DFT results

R3m BaTiO3(11-20) on R-3m SmSI(0001) was studied in r2SCAN+rVV10 with HSE06 band edges (remark: 4f levels left out), where its valence band step from SmSI to BaTiO<sub>3</sub> equals -0.342 eV and its conduction band step from SmSI to BaTiO<sub>3</sub> equals 0.148 eV.
Within r2SCAN+rVV10 with HSE06 band edges, Cmcm InBr(010) on P63/mmc MoTe2(0001), fit 2 is found to have a valence band step from MoTe<sub>2</sub> to InBr of 0.492 eV and a conduction band step from MoTe<sub>2</sub> to InBr of 0.590 eV.